Simulation summary

Q: What does PBEsol give for Sc₄Co₂PdZn in R-3m, No. 166 (ferromagnetic (10-10) planes stacked antiferromagnetically)?
A: The mass density is 6.053 g/cm3 and the average distance from each atom to its closest neighbor is 2.749 Å.

Q: What does LDA give for SnAu₂H₈ in P-1, No. 2 (-0.8% uniaxial strain parallel to [100]) (remark: doubtful: the average over energy may be far from the value at the Fermi level itself, and can even change the other way)?
A: The mean density of states in a window of roughly ±0.4 eV centred on EF is 0.053 states/eV per atom.

Q: What does MS2 give for K₂SrNb₂O₇ in I4/mmm, No. 139?
A: The formation energy is -2.68 eV atom⁻¹.

Q: What does PBEsol give for ScPdSn in P-62m, No. 189 (-1% uniaxial strain parallel to [0001])?
A: The computed band gap Eg is 0.00 eV.

Task: estimate the r²SCAN+SOC result for GeI₃F in Pnma, No. 62 (P = 4.5 GPa).
Answer: directionally averaged hole effective mass (harmonic mean) 0.628 m_e

Q: What does mBJ give for SrBi₂O₆ in P-31m, No. 162 (uniaxial strain ∥ [11-20]: +3%, transverse dimensions constant)?
A: The lowest photon energy hν with α ≥ 10 μm⁻¹ is 3.031 eV, the R(589 nm) is 12.48 %, the real part of the complex refractive index at 589 nm is 2.092, the imaginary refractive index (589 nm) is 0.000, the real part of the complex refractive index at 193 nm is 1.770 and the imaginary refractive index (193 nm) is 0.903.

Q: What does r2SCAN give for Pd6NiAu in P4/mmm (no spin)?
A: The computed band gap Eg is 0.00 eV.

Q: What does AM05 give for Mn2N in P-31m (spins parallel)?
A: The net magnetic moment μ is 1.15 Bohr magnetons per atom.

Q: What does PET-OMat-S (machine-learned potential) give for Cs₂Cu₂ZrTe₄ in C222, No. 21 (-0.75% equibiaxial strain in (001))?
A: The V/N is 34.3 A^3/atom.

Q: What does HSE06 give for CrCoPt6 in P4mm?
A: The mean density of states in a window of roughly ±0.4 eV centred on EF is 0.633 states/eV per atom and the maximum spin magnetic moment on a single atom is 3.190 Bohr magnetons.

Task: estimate the PET-OMat-S (machine-learned potential) result for TaMnPd₂ in I4/mmm, No. 139 (remark: not the ground state; without LO-TO splitting).
Answer: maximum zone-center phonon frequency (no LO-TO splitting) 209 cm-1

Task: estimate the PBEsol result for PbNbS₃ in Pm-3m, No. 221.
Answer: incompressibility 97 GPa

Task: estimate the HSE06 result for MgPbSnTe3 in P3m1.
Answer: lattice parameter a 4.438 Å, cell parameter along the c axis 10.90 Å, mass density 6.551 g/cm3, average distance from each atom to its closest neighbor 3.095 Å, minimum first-shell coordination distance d_min of Pb 3.214 Å and maximum first-shell Pb–neighbour separation r_max 3.269 Å

Q: What does AM05 give for GeCSn₆ in Cmm2, No. 35 (remark: doubtful: it includes the strain energy of another functional's geometry)?
A: The formation energy is 0.50 eV atom⁻¹.

Task: estimate the PBEsol result for La₂AuCu in Pmc2₁, No. 26.
Answer: V/N 25.2 A^3/atom

Q: What does TASK give for Zr₂TiVS₈ in P-3m1, No. 164?
A: The maximum spin magnetic moment on a single atom is 1.558 Bohr magnetons.

Q: What does mBJ give for Sn2SiGeO8 in Pmma?
A: The computed minimum direct energy gap is 3.321 eV.

Q: What does PBEsol give for Mg₃YLu₂Rh₂Au in Amm2, No. 38?
A: The mean density of states in a window of roughly ±0.2 eV centred on EF is 0.580 states/eV per atom.

Task: estimate the SevenNet-l3i5 (machine-learned potential) result for UPdSb₂ in P4/nmm, No. 129 (+3% equibiaxial strain in (001)).
Answer: strain energy 11.59 meV/atom and mean biaxial stress (tension positive) 2.648 GPa

Q: What does PBEsol give for TcPt₃O₆ in Cmmm, No. 65?
A: The θD from elastic constants is 318.8 K.

Task: estimate the LDA result for Ti5Ge2Si3 in P2/m.
Answer: mean density of states in a window of roughly ±0.2 eV centred on EF 0.578 states/eV per atom

Q: What does optB86b-vdW give for VMo5N3 in P3m1?
A: The mean density of states in a window of roughly ±0.2 eV centred on EF is 0.636 states/eV per atom.

Task: estimate the vdW-DF result for BaSrFe₂O₆ in P4/mmm, No. 123 (+2.25% shear, axes [001] and [100]).
Answer: computed band gap Eg 0.00 eV

Q: What does SOGGA give for La₃RuSi in Pm-3m, No. 221?
A: The mean density of states in a window of roughly ±0.2 eV centred on EF is 0.549 states/eV per atom, the modulus of rigidity (Hill average) is 27.81 GPa, the Young's modulus E in the Hill approximation is 72.71 GPa, the C11 is 115.9 GPa, the C12 is 36.36 GPa and the C44 is 21.81 GPa.